DFT results

We ran ωB97M-V//r2SCAN+rVV10 on the reaction N-H* + CoCp(CO)2 → N-Co(CO)2* + CpH (CoCp(CO)2 = dicarbonyl(cyclopentadienyl)cobalt) on amorphous Si3N4 with surface densities of 4.3 NH2 and 4.3 NH per nm² (A = 1.16 nm² per cell) (remark: r2SCAN+rVV10 missed its lab check on barriers; its edge-sharing tetrahedra may be unusually reactive; one patch of a glass that a learned potential made; the slab has a lower form) and found that its E_TS − E_IS, with the adsorbed state as initial state (IS) is 2.03 eV and its apparent activation energy relative to the separated reactants is 1.26 eV.
When the reaction GeCl4 → GeCl3* + Cl* (opening one of the surface's Si-O bonds) on dried amorphous SiO2 with 1.4 × 10¹⁴ free OH/cm² and strained, exposed surface Si (A = 1.45 nm² per cell) is calculated with r2SCAN+rVV10 (remark: this method missed its lab check on barriers; one patch of a glass that a learned potential made; the slab has a lower form), the E_TS − E_IS, with the adsorbed state as initial state (IS) is 0.47 eV and the apparent activation energy relative to the separated reactants is -0.10 eV.
When the reaction SiH2Cl* + H* → SiH2* + HCl(g) (elimination from an adsorbed fragment; the group's Cl leaves with the other site's H) at two bonded surface atoms (Ge-SiH2Cl and Ge-H) on otherwise H-saturated Si(110) (A = 1.25 nm² per surface cell) is calculated with HSE06-D3(BJ)//r2SCAN+rVV10 (remark: not checked against measurements; no saddle was found; the path's product lies well above the lowest), the activation energy barrier (E_a) is 2.88 eV.
When the reaction N2H4(g) → N2H3* + H* (dissociative adsorption; N2H3 goes to the Al rest atom and H to the Al adatom) at an adatom and the nearest rest atom (bare Al and bare Al) on clean AlN(0001)-(2×2) with Al adatoms (A = 1.00 nm² per surface cell) is calculated with HSE06-D3(BJ)//r2SCAN+rVV10 (remark: r2SCAN+rVV10 missed its lab check on barriers), the surface reaction barrier from the adsorbed reactant, E_act is 0.85 eV, the TS energy vs. separated reactants is -1.32 eV and the E_a,rev is 1.22 eV.